Computed values

[DFT (r2SCAN)] Sc2Cu2Ag (space group P4/mbm, no. 127): colour CIELAB (L*) = 73, colour CIELAB (a*) = 8, colour CIELAB (b*) = -4, colour CIELAB (C*) = 9
[DFT (r2SCAN)] BaNiCuAl5 (space group Imm2, no. 44): colour CIELAB (L*) = 80, colour CIELAB (a*) = -1, colour CIELAB (b*) = -1, colour CIELAB (C*) = 1
[DFT (r2SCAN)] Ti9GaAl2 (space group P4/mmm, no. 123): colour CIELAB (L*) = 80, colour CIELAB (a*) = -2, colour CIELAB (b*) = 2, colour CIELAB (C*) = 2
[r2SCAN+rVV10] KLa4Te5 (space group Immm, no. 71): colour CIELAB (L*) = 46, colour CIELAB (a*) = 6, colour CIELAB (b*) = -10, colour CIELAB (C*) = 12